Computed values

compound	space group	functional	conduction-band effective mass [m₀]
Sr2SnSe3	Immm	r²SCAN+rVV10	0.19